{"formula": "ZnMoF6", "sg": "R-3", "xc": "r²SCAN", "net moment [μB/atom]": 0.25}
{"formula": "Nb2CSe2", "sg": "P-3m1", "case": "2D sheet, 2 layers", "xc": "r²SCAN", "work function [eV]": 5.22}
{"formula": "SnGeSTe", "sg": "Pm", "xc": "rVV10", "hole mass (harmonic mean over directions) [m_e]": 0.274, "shear modulus (Hill average) [GPa]": 15.79, "Young's modulus (Hill average) [GPa]": 39.55, "Poisson's ratio (Hill average)": 0.252}
{"formula": "intermetallic Pt3NiAl4", "sg": "P4/mmm", "xc": "MS-B86bl", "volume [Å³/atom]": 13.8}